Formula & Method & Remark & d-band center position of Cu in the first atomic layer, with E_F as zero [eV] \\
\hline
pseudomorphic copper monolayer on platinum (111) & r2SCAN+rVV10 & the program warned about an electronic state; the added element's arrangement is assumed & -2.01 \\